{"formula": "trigonal Hf2TiS6", "sg": "#164", "case": "+2% biaxial strain in the (0001) plane, other dimensions held", "xc": "r2SCAN+D3(BJ)", "strain-induced change in total energy [meV per atom]": 9.227, "average in-plane normal stress (+ tensile, − compressive) [GPa]": 3.333}
{"formula": "orthorhombic Ge2Si", "sg": "#44", "case": "-4.5% uniaxial strain along [001], other dimensions held", "xc": "DFT (r2SCAN)", "strain-induced change in total energy [meV per atom]": 20.66, "longitudinal stress in uniaxial tension (+) or compression (−) [GPa]": -6.690}